Simulation summary

At the ωB97M-V//ωB97X-D3(BJ) level, the gas-phase oxidative addition W(CO)5 + HF → WHF(CO)5 shows a Eckart tunneling factor at the highest transition state (100 °C) of 2.9, a Eckart tunneling factor at the highest transition state (200 °C) of 1.9, a Eckart tunneling factor at the highest transition state (300 °C) of 1.5 and a Eckart tunneling factor at the highest transition state (400 °C) of 1.4.
At the r2SCAN+rVV10 level, the band of the Si-O stretch of OH bonded to Si (mixed with the motion of the slab's own bonds; bend of OH bonded to Ge; 6 modes per cell) at the reacting site before the step Ge-O-H* + HfCl4 → Ge-O-HfCl3* + HCl (earlier: GeCl4 binds at O-H and loses Cl as HCl, then H2O replaces the grafted group's Cl with OH, releasing HCl (three times)) on α-cristobalite SiO2(101) with 4.9 single silanols per nm² (1.6 nm² cell) (remark: such values missed their lab check in r2SCAN+rVV10) shows a harmonic wavenumber (intensity-weighted mean) of 921 cm-1 and a harmonic wavenumber with D in place of H of 888 cm-1.
At the r2SCAN on r2SCAN+rVV10 geometries level, a C atom (in a molecule with no bond to the surface; bonded to 2 H and 2 C; 2.4 Å above the adsorbate-free surface's top heavy atom) of intact adsorbed Ru(EtCp)2 on Si3N4 (amorphous, 4.3 NH2 + 4.3 NH per nm²) (surface coverage 0.86 nm⁻²) (remark: one small patch, and a learned potential made the glass; the surface is metastable, as it has a lower form) shows a Bader charge of C (ground state) of 0.10 e, a Bader charge of C (with the core hole, counting its charge) of -1.10 e and an adsorbate's gain of Bader electrons with the core hole (which overstates the charge transfer) of 0.06.
At the HSE06 level, Pt on Si's site next to interstitial Li in diamond cubic Si (Fd-3m) (net spin 0 μB at charge +1 and 1 μB at charge 0) (remark: the spin is unsure; such values missed their lab check) shows a relaxation energy (charge +1, from the geometry of charge 0) of 0.10 eV, a Huang Rhys factor (charge +1, from the geometry of charge 0) of 5.2, an effective phonon energy (charge +1, along the +1/0 configuration coordinate) of 20 meV, a relaxation energy (charge 0, from the geometry of charge +1) of 0.10 eV, a Huang Rhys factor (charge 0, from the geometry of charge +1) of 5.1 and an effective phonon energy (charge 0, along the +1/0 configuration coordinate) of 19 meV.
According to r2SCAN ΔSCF on r2SCAN+rVV10 geometries, an F atom (bonded to In of the surface) of reacted NF3 (split into N (on In and P), 2 × F (on P) and F (on In)) on bare InP(110) (coverage 0.68 per nm²) (remark: its lab check passed, but had no case like this; other products may be lower) has a core-level F 1s binding energy (from the vacuum level of the adsorbate-free surface, calibrated to one measured line) of 687.69 eV.
According to binary-encounter-Bethe (BEB) theory on Hartree-Fock orbitals with an ωB97M-V threshold, gaseous InH2(OEt) (name: ethoxodihydridoindium) (remark: not checked against measurements) has an electron-impact ionization rate coefficient (Maxwellian electrons, kT = 2 eV) of 2.5e-16 m³/s, an electron-impact ionization rate coefficient (Maxwellian electrons, kT = 3 eV) of 2.1e-15 m³/s and an electron-impact ionization rate coefficient (Maxwellian electrons, kT = 5 eV) of 1.4e-14 m³/s.
According to HSE06 ΔSCF on r2SCAN+rVV10 geometries, an O atom (bonded to C and Al, and to Ti of the surface) of intact adsorbed AlMe2(OiPr) on clean (101) face of TiO2 in the anatase structure (surface coverage 0.86 nm⁻²) (remark: its lab check passed, but had no case like this) has a core-level O 1s binding energy (from the vacuum level of the adsorbate-free surface, calibrated to one measured line) of 536.80 eV and a core-level O 1s binding-energy shift (relative to the substrate's own line) of 1.16 eV.
At the r2SCAN+rVV10 level, AlMe2(OiPr) adsorbed on bare Al(111) (coverage 0.91 per nm², intact) (remark: this method missed its lab check; counts from the monomer, though the vapour can be largely dimers) shows an adsorption energy (negative if bound) of -1.60 eV.
According to DD-PBE0 on HSE06 geometries, La on Hf's site next to interstitial H in HfSiO4 (I41/amd) (charge +1, spin 1/2, about C1 symmetry, nucleus: O with 1 Si at 1.65 Å and 1 Hf at 2.08 Å, with the most spin) (remark: the defect's images may have set the spin's place) has an isotropic ¹⁷O hyperfine coupling a of -61.0 MHz, an axial ¹⁷O hyperfine coupling b (A∥ = a + 2b) of -91.3 MHz, a quadrupole coupling eQVzz/h of ¹⁷O of -9.15 MHz and a net spin on the atom (in its Voronoi cell) of 0.555 electrons.
According to a mean-field microkinetic model on RPBE//rev-vdW-DF2 (worse than guessing on published processes), thermal ALD of TiSi on Si-terminated TiSi(210) (axes b < c < a) from TiI4, then SiH3CH3 (doses: 10 Pa for 2 s then 100 Pa for 10 s, with 5 s purges) (remark: this model missed its lab check; saturation is unsure, as dense layers rebuild the surface; no growth of TiSi, with solid C favoured; that may be false, as this functional puts deposition too far uphill) has a net Si growth per cycle (100 °C) of 0.00 atoms/nm², a net Ti growth per cycle (100 °C) of 0.00 atoms/nm², a net Si growth per cycle (200 °C) of 0.00 atoms/nm², a net Ti growth per cycle (200 °C) of 0.00 atoms/nm², a net Si growth per cycle (300 °C) of 0.00 atoms/nm² and a net Ti growth per cycle (300 °C) of 0.00 atoms/nm².
At the RPBE//rev-vdW-DF2 level, the reaction Ru(CH3)Cp(CO)2* + O* → Ru(cyclo[CCHCHCHCH])(CH3)(CO)2* + OH* on Ru(0001) precovered with 10.1 O per nm² (lateral cell area: 1.59 nm²) (remark: the clean surface's cell may differ in width; it binds differently on the clean surface) shows an energy of the transition state less that on the clean surface, both relative to the gas of 1.58 eV.
According to DD-PBE0 on HSE06 geometries, the strontium–tantalum complex (Sr_Hf–Ta_Hf) in baddeleyite-type hafnia (charge 0, spin 1/2, about C1 symmetry, nucleus: Ta with 7 O at 1.86 to 2.23 Å, part of the defect, 3.87 Å from the atom with the most spin) (remark: transition-metal guests' couplings missed their lab check; the PAW potential made test molecules' isotropic parts too large; the isotropic part lacks core polarization) has an isotropic ¹⁸¹Ta hyperfine coupling a of -0.31 MHz.